When shear displacement of 1/2[1-11] across the (110) slip plane in BeCu (space group #221) is calculated with LDA on r²SCAN geometries (remark: not checked against measurements), the γus (normal relaxation only) is 782 mJ/m² and the γ-surface energy at the full slip vector, atoms relaxed only perpendicular to the slip plane is 348 mJ/m².

When Te on C's site in C (space group Fd-3m) (with the pure elements as reservoirs) is calculated with rev-vdW-DF2 with HSE06 band edges (remark: not converged with the cell's size; an unsure finite-size correction; not checked against measurements), the formation energy with the Fermi level at midgap is 18.74 eV and the defect charge state q (EF at midgap) is 2 e.

We ran r²SCAN on an In atom (bonded to 6 O at 2.07 to 2.55 Å) in a-InGaZnO (In:Ga:Zn = 3:1:2) (defect-free, quenched sample 1) (remark: such values missed their lab check, which had only other elements; a learned potential made the glass) and found that its ¹¹⁵In quadrupole coupling C_Q (eQV_zz/h) is -337 MHz and its EFG asymmetry parameter η is 0.36.

When an ordered monolayer of the alkyne C14H26 (R-C≡CH → RCC* + ½ H2, R = dodecyl) on bare Ru(0001) substrate (4.54 molecules per nm², 2 per cell) is calculated with optB88-vdW on rev-vdW-DF2 geometries (remark: this kind of calculation missed its lab check; such changes were mostly too negative; noisy by about 0.05 eV), the Φ_coated − Φ_uncoated is -1.38 eV.

We ran RPBE on rescaled r²SCAN geometries on interstitial H paired with Ru substituting for Al in aluminum (space group #225) (108-site supercell) (remark: not checked against measurements; takes r2SCAN's k-mesh correction, which is too large for this functional; only an order of magnitude, with no vibrational entropy) and found that its common logarithm of the equilibrium pair formation constant at 100 °C (pairs over the product of unbound solutes, each normalised per host atom, at infinite dilution) is 1.8 and its common logarithm of the equilibrium pair formation constant at 400 °C (pairs over the product of unbound solutes, each normalised per host atom, at infinite dilution) is 1.5.

We ran PW6B95-D3(BJ)//ωB97X-D3(BJ) on the gas-phase reaction HfCp2Cl2 + SiH3OSiOSiH3 → Hf(SiCl(OSiH3)2)Cp2Cl (second reactant: a molecular model of a twofold Si, which is a silylene; surface modeled: silica) (remark: not checked against measurements) and found that its enthalpy of reaction at 298 K is -110.5 kJ/mol.

When the aqueous cleavage of the Si-C bond of Si(OH)3-CH2SiH3 (a cluster model of SiC or SiCO) by acid hydrolysis with H3O⁺ (3 further explicit waters, etchant at 1 mol/L, dissociative path) is calculated with LC-ωPBE-D3(BJ)/SMD//B3LYP-D4 (remark: this method missed its lab check; probably too high, as the hydronium must stay beside the bond), the Gibbs free energy of the product complex relative to the separated reactants at 25 °C is -30.6 kJ/mol.

We ran HSE on Al on the Ge site (AlGe) in rutile germanium dioxide (in its lowest form at each charge) (remark: the supercell may bias an open shell's anisotropy; not checked against measurements) and found that its lowest principal elastic dipole moment at charge 0 (positive sign: defect expands the lattice) is -1.0 eV, its intermediate eigenvalue of the elastic dipole tensor in charge state 0 (positive for lattice expansion) is 0.5 eV and its elastic dipole tensor, max. principal value (q = 0, > 0 for expansion) is 3.5 eV.